We ran r2SCAN+U on Sr2FeScO5 (P2_1/c) and found that its largest atomic moment is 3.70 μB, its magnetisation is 0.00 T and its lead of parallel spins over the best other order is -5 meV per magnetic atom. When Os3Ge4As3 (Im-3m) is calculated with DFT (r2SCAN), the net magnetic moment is 0.00 μB per atom. We ran DFT (r2SCAN) on GeMo2O6 (P4_2/mnm) and found that its shear modulus is 120 GPa and its Young's modulus is 312 GPa. Experimentally, IrPS (pyrite type) has a density of 9.4 g/cm³ (298 K, X-ray density). We ran r2SCAN+rVV10 on IrPS (P2_13) and found that its density is 9.38 g/cm³, its energy above competing phases is 14 meV/atom and its cohesive energy is 5.62 eV/atom. We ran r2SCANh on Be15PtSe16 (C2/m) and found that its computed band gap is 0.52 eV. We ran DFT (r2SCAN) on Ca2Ni3 (R-3m) and found that its volume is 22.3 Å³ per atom. We ran DFT (r2SCAN) on RbBaSbO4 (Pnma) and found that its bulk modulus is 45 GPa. When BaI2 (PbCl2 type, Pnma) is measured, the formation enthalpy is -144 kcal/mol (298 K). When BaI2 (P-3m1) is calculated with optB86b-vdW, the formation energy is -1.78 eV per atom. We ran DFT (PBEsol) on TiAl2 (C2/m) and found that its shear modulus is 84 GPa and its Young's modulus is 202 GPa. When Sr12PbBi5PtSc5O36 (P1) is calculated with the Bethe-Salpeter equation (on r2SCAN's bands), the binding energy of the lowest singlet exciton by the Bethe-Salpeter equation is 0.318 eV and the height of the lowest singlet exciton above the lowest triplet is 4.6 meV. When the PtCd(201) surface (P2_13) is calculated with DFT (r2SCAN), the surface energy is 1.03 J/m². When Li2ZnSe2 (Pmn2_1) is calculated with r2SCAN+rVV10, the formation energy is -1.15 eV per atom. We ran DFT (r2SCAN) on MgFeRh2 (Fm-3m) and found that its volume is 13.9 Å³ per atom. When CsRbSc6Hf4N12 (P2/m) is calculated with DFT (r2SCAN), the volume is 13.1 Å³ per atom. We ran DFT (r2SCAN) on Co3Ir4 (P63/m) and found that its density is 17.32 g/cm³, its energy above competing phases is 43 meV/atom, its cohesive energy is 6.02 eV/atom and its states at Fermi level is 0.85 per eV per atom. When Li2TaAl (P4mm) is calculated with DFT (r2SCAN), the density is 5.56 g/cm³, the cohesive energy is 3.66 eV/atom and the states at Fermi level is 0.232 per eV per atom. When the SrNb2Se4(001) surface (P2_12_12_1) is calculated with r2SCAN+rVV10, the work function is 1.59 eV. We ran DFT (r2SCAN) on Ba3Ir2O9 (R-3c) and found that its volume is 14.6 Å³ per atom. We ran DFT (r2SCAN) on the (013) surface of Th2Tc3CoSi4 (Ibam) (no spin) and found that its surface energy is 1.78 J/m². When the Rb3Sc8S12(001) surface (C2/m) is calculated with DFT (r2SCAN), the surface energy is 0.42 J/m². We ran DFT (r2SCAN) on Gd4Cr4SiO20 (C2/m) and found that its volume is 13.8 Å³ per atom. We ran r2SCAN+U+rVV10 on super-tetragonal BiFeO3 and found that its formation energy is -1.53 eV per atom. We ran DFT (r2SCAN) on the (150) surface of TiGeSi (Cmcm) and found that its work function is 4.41 eV. We ran DFT (r2SCAN) on the α-NbO2(101) surface (I4_1/a) (remark: perhaps lowered by a distortion) and found that its surface energy is 1.29 J/m².